First-principles data

| compound | symmetry | system | theory | remark | result |
|---|---|---|---|---|---|
| B$_2$CoMo | Pnma | - | DFT-PBEsol | - | density of states N(E) averaged over approximately E$_F$ ± 0.4 eV 0.506 states/eV per atom |
| AlMg$_2$Zn | P2$_1$/m | P21/m ordering, 0% unlike pairs | r2SCAN-L | - | density of states N(E) averaged over approximately E$_F$ ± 0.4 eV 0.351 states/eV per atom |
| ordered Hf$_{0.5}$Ti$_{0.5}$Tl$_2$Al$_3$ | Pmm2 | - | DFT-PBEsol | - | density of states N(E) averaged over approximately E$_F$ ± 0.4 eV 0.503 states/eV per atom; energy relative to the I$\bar{4}$2m ordering -1.112 meV/atom |
| AlIrO$_4$ | I4$_1$md | - | DFT-r2SCAN | - | density of states N(E) averaged over approximately E$_F$ ± 0.4 eV 0.297 states/eV per atom |
| MoPt$_2$Se$_8$Sn | P2/m | - | rev-vdW-DF2 | - | density of states N(E) averaged over approximately E$_F$ ± 0.4 eV 0.423 states/eV per atom |
| MoTa$_2$Ti | Pm$\bar{3}$m | - | rMS-RPBEl | - | density of states N(E) averaged over approximately E$_F$ ± 0.4 eV 1.344 states/eV per atom |
| PbPt$_6$Ta | Cmmm | Cmmm ordered phase | BEEF-vdW | - | density of states N(E) averaged over approximately E$_F$ ± 0.4 eV 0.588 states/eV per atom |
| CGe$_5$Si$_8$ | R3m | - | DFT-PBEsol | - | density of states N(E) averaged over approximately E$_F$ ± 0.4 eV 0.090 states/eV per atom |
| Al$_3$GeSc$_2$Si | P$\bar{1}$ | under biaxial strain of +1.5% in the (001) plane | HSE03 | - | density of states N(E) averaged over approximately E$_F$ ± 0.4 eV 0.268 states/eV per atom |
| CrHf$_3$N$_6$Ta$_2$ | P3m1 | - | DFT-HSE06 | - | density of states N(E) averaged over approximately E$_F$ ± 0.4 eV 0.124 states/eV per atom; spin polarization near E$_F$ 9.90 %; largest local magnetic moment (spin contribution) 2.819 μB |
| Hf$_5$N$_6$Sc | C2/m | under 4 GPa | DFT-PBEsol | - | density of states N(E) averaged over approximately E$_F$ ± 0.4 eV 0.261 states/eV per atom |
| ordered Sn$_{0.375}$Si$_{0.625}$C | P3m1 | under 1.5 GPa | SOGGA | - | density of states N(E) averaged over approximately E$_F$ ± 0.4 eV 0.185 states/eV per atom |
| ordered Al$_{0.5}$In$_{0.5}$Bi$_2$Se$_4$ | P2/m | - | DFT-r2SCAN | - | density of states N(E) averaged over approximately E$_F$ ± 0.4 eV 0.356 states/eV per atom |
| Fe$_3$Ir$_4$Si | I4/mmm | - | AM05 | - | density of states N(E) averaged over approximately E$_F$ ± 0.4 eV 0.901 states/eV per atom; largest local magnetic moment (spin contribution) 2.937 μB |
| indium(I) selenide | Pnnm | under 8 GPa | revTPSS | - | density of states N(E) averaged over approximately E$_F$ ± 0.4 eV 0.286 states/eV per atom |
| Nb2MoO6 | P-31m | P-31m order with 33% unlike pairs | DFT-r2SCAN | - | density of states N(E) averaged over approximately E$_F$ ± 0.4 eV 0.370 states/eV per atom; energy difference ΔE with respect to the P$\bar{3}$1m arrangement having 67% dissimilar-atom pairs -110.8 meV/atom |
| Pt5Cu7 | Cm | - | vdW-DF3-opt2 | - | density of states N(E) averaged over approximately E$_F$ ± 0.4 eV 0.620 states/eV per atom |
| Ag$_5$AuCu$_2$ | Pmm2 | - | DFT-r2SCAN | - | density of states N(E) averaged over approximately E$_F$ ± 0.4 eV 0.265 states/eV per atom |
| Al$_4$Cr$_3$In$_4$ | Cm | - | BEEF-vdW | not the ground state | density of states N(E) averaged over approximately E$_F$ ± 0.4 eV 0.605 states/eV per atom; spin polarization near E$_F$ -18.38 %; largest local magnetic moment (spin contribution) 3.016 μB |
| Mo2AsN | Pmm2 | - | DFT-PBEsol | - | density of states N(E) averaged over approximately E$_F$ ± 0.4 eV 0.604 states/eV per atom |
| FeGaO$_6$Zn$_3$ | R3m | same cell size and shape as Zn$_3$InFeO$_6$ | DFT-PBEsol | - | density of states N(E) averaged over approximately E$_F$ ± 0.4 eV 0.271 states/eV per atom; spin polarization near E$_F$ -53.58 %; largest local magnetic moment (spin contribution) 2.239 μB |
| Al$_7$Nb$_2$Ni$_2$Ta | Cm | under biaxial strain of +1% in the (100) plane | optB88-vdW | - | density of states N(E) averaged over approximately E$_F$ ± 0.4 eV 0.624 states/eV per atom |
| Au$_4$In$_3$Sb | P2/c | - | DFT-r2SCAN | - | density of states N(E) averaged over approximately E$_F$ ± 0.4 eV 0.326 states/eV per atom |
| Bi$_5$S$_5$Si | C2/m | - | r2SCAN+SOC | - | density of states N(E) averaged over approximately E$_F$ ± 0.4 eV 0.280 states/eV per atom |